Task: estimate the ωB97M(2) with measured sublimation enthalpies result for the reaction Mo(C6H6)2(g) + 4 O3(g) → Mo(s) + C6H6(g) + 6 CO2(g) + 3 H2(g) (remark: the same calculation in ωB97M-V missed its lab check).
Answer: 298 K reaction enthalpy -33.59 eV